Computed values

wurtzite GaN in P63mc, As on N's site next to a vacancy of Ga, charge -2, spin 1/2, about Cs symmetry | PBEsol on HSE06 geometries | combined contribution of all arsenic atoms to the net spin magnetisation: 0.29 electrons | combined contribution of all gallium atoms to the net spin magnetisation: 0.18 electrons | combined contribution of all nitrogen atoms to the net spin magnetisation: 0.54 electrons
cassiterite (tin dioxide), Mn_Sn defect, most stable geometry for each charge state | DD-r2SCAN (remark: the supercell may bias an open shell's anisotropy; not checked against measurements) | lowest principal value of the elastic dipole tensor for q = +1, E_F = E_VBM (positive = expansive): -13.1 eV | intermediate principal double-force moment of the defect (elastic dipole, positive = expansive), charge +1, Fermi level at the top of the valence band: -11.6 eV | maximum principal elastic dipole, charge +1, E_F − E_VBM = 0 (positive for expansion): -5.9 eV
clean monoclinic ZrO2(-111) surface, surface Zr atom (bonded to 6 O, and to F of the adsorbate; 1.3 Å below the adsorbate-free surface's top heavy atom) beside reacted HF (split into F (on Zr) and H (on O)), surface coverage 0.75 nm⁻² | PBEsol ΔSCF on r2SCAN+rVV10 geometries (remark: its lab check passed, but had no case like this; other products may be lower; less sure for a transition metal in a compound) | Zr 3d5/2 chemical shift referenced to the substrate's own Zr 3d5/2 line: 0.13 eV
low-density non-crystalline InGaZnO4 (mass density 4.75 g/cm³), O atom (bonded to 2 In, 1 Ga and 1 Zn; 3.26 Å from the defect) at an O vacancy (charge +2; the missing O was bonded to 1 In, 1 Ga and 1 Zn; nearest metals Zn at 2.0 Å, In at 2.3 Å, Ga at 2.9 Å, Zn at 3.2 Å and Ga at 3.3 Å) | LAK on r2SCAN geometries (remark: such values missed their lab check; a learned potential made the glass; the sign means little, as η is near 1) | NQCC C_Q for ¹⁷O: -1.27 MHz
SiO2/Si(001) (model 3), Si dangling bond (backed by three Si, a centre of the Pb family) near the interface, at a depth of 0.9 Å in the Si from interface 1 | TASK (remark: one site in one model; one charge is only metastable; the same calculation in HSE06 failed its lab check) | defect level (+1/0) above E_V of silicon: -0.31 eV
pair of neutral Pd and Cd atoms in vacuum, most stable electronic state found, E = 0 for the dissociated atoms | scalar-relativistic ωB97M-V (remark: not checked against measurements) | pair potential V(r) at r = 1.4 Å: 45.11 eV | pair potential V(r) at r = 1.5 Å: 29.10 eV | pair potential V(r) at r = 1.6 Å: 18.42 eV | pair potential V(r) at r = 1.8 Å: 6.799 eV | pair potential V(r) at r = 2 Å: 1.909 eV | pair potential V(r) at r = 2.2 Å: -0.021 eV
F/NH-terminated β-Si3N4(0001) (6.0 F/nm², 6.0 NH/nm²), etch step (*N)SiF3 + CHF3(g) → *N(CHF2) + SiF4(g) (CHF3 breaking the last Si-N back bond; once the site has reacted with 2 HF), 1.50 nm² surface cell | ωB97M-V//r2SCAN+rVV10 with a CCSD(T) cluster correction (remark: not checked against measurements) | pre-reaction adsorption energy, negative for a bound state: -0.36 eV | reaction energy from the separated reactants to the separated products: -0.45 eV | reaction energy before product desorption, relative to the separated reactants: -0.78 eV
bare Mo(110) vs. methylated a-SiO2 as a SiOCH model (2.8 nm⁻² Si-CH3, 1.4 nm⁻² OH), initial uptake of MoCl5 after the inhibitor 3-hexyne (100 Pa; a full layer wherever it stays), precursor partial pressure 10 Pa | transition-state theory on r2SCAN+rVV10 (no better than guessing on published processes) (remark: this method missed its lab check on sticking probabilities; first steps on ideal surfaces, not a film's selectivity; one patch of a glass that a learned potential made; the slab may have a lower form; this approach missed its lab check on selectivity; uptake on Mo(110) is rough) | log10 of the uptake rate ratio of Mo(110) to SiOCH at 250 °C: 3.3
gaseous IrCp(CO)(PH3)⁻, doublet, anion of: carbonyl(cyclopentadienyl)(phosphine)iridium | ωB97X-D3(BJ) (remark: the ion is at best metastable) | zero-point energy correction: 3.199 eV
an N dangling bond (backed by two Si) near the interface of Si3N4 on the polar faces of GaN, 1.8 Å into the amorphous Si3N4 from interface 2, the N face, (000-1), of GaN against Si3N4, total charge 0, reaction: among the atoms of N• + H2, a step that breaks N-H and N-H and forms N-H | LC-ωPBE (remark: one path at one site in one model; a more direct path may be much lower; an end point may not be fully relaxed; more than one step, with one saddle converged; not checked against measurements) | transition-state energy, E_TS, with the bare neutral dangling bond and H2 in the gas phase as the energy zero: 0.16 eV
the gas-phase dissociation CF3OCH3⁺ → CH3OCF2 + F⁺, parent molecule: methyl trifluoromethyl ether | ωB97M-V//ωB97X-D3(BJ) (remark: not checked against measurements) | dissociation energy D_0: 11.60 eV
zinc-blende GaP in F-43m, O on P's site, charge +1, atom: Ga with 1 O at 2.02 Å and 3 P at 2.36 to 2.40 Å, 2.0 Å from the defect | DFT-r2SCAN | QTAIM atomic charge of Ga in the ground state: 1.00 e | change in Ga Bader charge relative to the perfect crystal: 0.20 e
[MoO3(C2H3O2)2(H2O)]²⁻ anion in water, distorted octahedral, singlet, ligand bound by 2 carboxyl O; ligand, in any protonation state: acetate | ωB97M-V/SMD//B3LYP-D4 with no outer waters | IAO charge on Mo: 1.79 e | mean intrinsic atomic orbital charge per acetate ligand: -0.69 e | average net charge per oxo ligand from IAO population analysis: -0.79 e | IAO charge on the water ligand: -0.05 e | intrinsic atomic orbital (IAO) charge of the most positive hydrogen: 0.377 e
OH-terminated α-cristobalite SiO2(101) bearing 4.9 single Si–OH groups per square nanometer, O atom (in a molecule with no bond to the surface; bonded to C and Si; one of 2 alike) of intact adsorbed (3-aminopropyl)triethoxysilane, surface coverage 0.61 nm⁻² | HSE06 ΔSCF on r2SCAN+rVV10 geometries (remark: its lab check passed, but had no case like this) | O 1s core-level binding energy (CLBE, from the surface's pre-adsorption vacuum level, aligned to one measured peak): 537.44 eV | O 1s chemical shift referenced to the substrate's own O 1s line: -0.51 eV
amorphous In-Ga-Zn oxide (In:Ga:Zn = 10:1:1), O atom (neighbours Ga at 1.84 Å (which has 4 O), In at 2.08 Å (5 O), In at 2.13 Å (5 O)), defect-free, quenched sample 1, 1 eV broadening, energy scale calibrated to ZnO's measured peak | r2SCAN with a full core hole (remark: such values missed their lab check; a learned potential made the glass) | O K-edge XANES onset energy at σ = 0.25 Mb: 531.69 eV | center of gravity of the O K-edge absorption from 528 to 548 eV: 538.57 eV | 1st peak energy in O K-XANES (of 2 peaks): 534.0 eV | energy of the 2nd of 2 peaks in the O K-edge XANES: 540.0 eV
Si–O bond cleavage in the silicon oxynitride cluster model Si(NHSiH3)2(OH)-OSiH3 by HF together with H3O⁺ in aqueous solution, with 3 extra water molecules treated explicitly, 1 mol L⁻¹ preassembled etchant, via an associative pathway | r2SCAN-D4/SMD//B3LYP-D4 (remark: this method missed its lab check) | Gibbs free energy of the third intermediate (adduct) relative to the separated reactants at 25 °C: -30.9 kJ/mol | Gibbs free energy of the fourth intermediate (adduct) relative to the separated reactants at 25 °C: -4.7 kJ/mol | ΔG of TS5 (Si–O cleavage) vs. separated reactants at 25 °C: 7.9 kJ/mol | relative free energy of the product complex (PC) at 25 °C, with the sum of the isolated reactants set to zero: -17.7 kJ/mol
aqueous cleavage of the Si-H bond of Si(OH)-H on an edge of a ten-atom cage cut from silicon and capped with H, as on a (100) face (a cluster model of silicon) by F⁻, 3 additional explicit H₂O, etchant at 1 mol L⁻¹, associative reaction path | ωB97M-V/SMD//B3LYP-D4 (remark: this method missed its lab check) | Gibbs energy of activation at 25 °C taken as the largest increase from the reactants or any preceding minimum: 86.4 kJ/mol | log10 k (Eyring, per bond, k in s⁻¹, 25 °C, 1 M etchant): -2.3 | per-bond log_10(k_TST/L mol⁻¹ s⁻¹) at 25 °C in the dilute limit: -2.3
indium phosphide in No. 216, Ti_In at the ISF on the (111) plane, charge state +1, relative to its bulk site on the lower-energy side of the polar fault | r2SCAN (VASP) (remark: not checked against measurements; uncertain by about 0.005 eV from the potential step across the fault) | E_seg (hexagonal stacking, 0.4 Å from the fault midplane toward the cation face): -0.027 eV | segregation energy E_seg (negative if favourable) in locally hexagonal stacking, 3.0 Å from the fault centre on the anion-face side: -0.011 eV | E_site at d = 3.9 Å from the fault center (cation-face side, cubic layer): -0.003 eV | E_site at d = 10.7 Å from the fault center (cation-face side, cubic layer): 0.001 eV
TiO2 in the rutile structure, (001) film clamped to the lattice of SnO2, space group I-4, the ideal rutile cell's axes a ≤ b, single domain at 0 K and fixed strain | r2SCAN+rVV10 with PBEsol's Born charges and ε∞ (remark: this method missed its lab check; undoped rutile TiO2 comes out much too soft) | mean static dielectric constant ε_0: 119 | static out-of-plane permittivity: 165 | static dielectric constant along a: 95.6 | zero-frequency dielectric constant for E ∥ b: 95.6 | ε_c(0): 165
dissociation of adsorbed cyclo[CH2CH2CH2CH2CH] into cyclo[CH2CH2CH2CHCH]* and H* on Al/Ir-terminated IrAl(110) | harmonic transition-state theory on RPBE//rev-vdW-DF2 | log₁₀ of the forward rate constant k_f (s⁻¹) at 200 °C: 6.4 | log₁₀ of the forward rate constant k_f (s⁻¹) at 300 °C: 7.5 | log₁₀ of the forward rate constant k_f (s⁻¹) at 400 °C: 8.2 | common logarithm of the rate constant of the back reaction in s⁻¹ per site, at 300 °C and unit coverages: 2.9
H-terminated Si(100)-(2×1), one H per surface dimer atom, reaction HfCp2Cl2 → Hf(C5H5)2Cl* + Cl* (opening one of the surface's Si-Si bonds; HfCp2Cl2 = dichlorobis(cyclopentadienyl)hafnium), surface cell area 1.18 nm², p = 10 Pa | transition-state theory on rev-vdW-DF2//r2SCAN+rVV10 (remark: this method missed its lab check on sticking probabilities; a lower path may exist; the product can fall back, so it assumes a further step that takes 1 s; the saddle may be that of another motion; with estimated vibrations) | lg(r_net / s⁻¹) per site, competing pathways excluded, T = 150 °C: -20.9 | lg(r_net / s⁻¹) per site, competing pathways excluded, T = 250 °C: -17.4 | lg(r_net / s⁻¹) per site, competing pathways excluded, T = 350 °C: -16.4 | lg(r_net / s⁻¹) per site, competing pathways excluded, T = 450 °C: -16.1
conversion of H3PO4 and Si(OH)2(OSiH3)2 to Si(OH)2(OSiH3)(OP(O)(OH)2) and SiH3(OH) in aqueous medium, 1 M in pure H2O, no dissociation, no explicit solvent waters | LC-ωPBE-D3(BJ)/SMD//B3LYP-D4 (remark: checked against only a few measurements) | Δ_rG(25 °C): 12.8 kJ/mol
H–H bond cleavage (H2* → 2 H*) on Mo(110) at a Cp precoverage of 2.3 per nm², surface cell area 1.75 nm² | RPBE//rev-vdW-DF2 (remark: the clean surface's value is doubtful; the clean surface's cell may differ in width) | transition-state energy relative to that on the clean surface, both referenced to the gas phase: 0.08 eV
silyl-transfer reaction SiCl(CH3)3 + SiH4 → CH3SiCl(CH3)SiH3 + CH4 in the gas phase | PW6B95-D3(BJ)//ωB97X-D3(BJ) (remark: not checked against measurements) | ΔH_r(T = 298 K): 6.0 kJ/mol